First-principles data

At the r2SCAN level, an O vacancy near the interface of amorphous HfO2 on amorphous InGaZn4O7 (5.4 Å into the amorphous HfO2 from interface 1) (remark: one site in one model; shallow levels aren't counted; the defect moves or rebonds away from this site; a lower structure may be missing) shows a most stable charge state over the full E_F range of the a-InGaZn4O7 bandgap of 2 e.
At the r2SCAN level, interstitial H near the interface of amorphous Al2O3 on amorphous InGaZn4O7 (6.9 Å into the amorphous InGaZn4O7 from interface 2, bonded to 1 O at charge +1, bonded to 1 In + 1 Zn at charge -1) (remark: one site in one model; shallow levels aren't counted; includes a wider rearrangement of the stack) shows a most stable charge state over the full E_F range of the a-InGaZn4O7 bandgap of 1 e.